Calculated properties

| crystal | case | functional | remark | ε_∞ along a | electronic dielectric constant ε_∞ along b | optical permittivity ε_∞ along c |
|---|---|---|---|---|---|---|
| SrSnO3 (perovskite) | (110)-oriented film under -2% biaxial strain, Pnma phase, pseudocubic axes with a ≤ b | LDA | the same calculation in PBEsol on the r2SCAN+rVV10 structure missed its lab check | 4.33 | 4.33 | 4.27 |
| rutile-type TiO2 with 2 substitutional Y on the Ti sublattice and 1 vacancy on the O sublattice per 8-formula-unit cell | (110) layer lattice-matched by strain to RuO2, lowest in energy of the arrangements tried, Cm space group, parent rutile cell axes with a ≤ b | LDA | the same calculation in PBEsol on the r2SCAN+rVV10 structure missed its lab check; the rutile cell is partly reconstructed; for one orientation of the dopants | 5.37 | 5.68 | 6.06 |
| rutile TiO2 supercell (8 formula units) containing 2 interstitial Li plus 2 La substituting for Ti | lowest arrangement found, stress-free, space group Ima2, the ideal rutile cell's axes a ≤ b | PBEsol | the same calculation in PBEsol on the r2SCAN+rVV10 structure missed its lab check | 5.15 | 5.15 | 5.31 |
| perovskite-type SrHfO3 with 1 Hf and 1 vacancy, both on the Sr sublattice, per 8 formula units | lowest arrangement found, stress-free, space group Pmm2, pseudocubic axes a ≤ b ≤ c | PBEsol | the same calculation in PBEsol on the r2SCAN+rVV10 structure missed its lab check | 4.47 | 4.38 | 4.41 |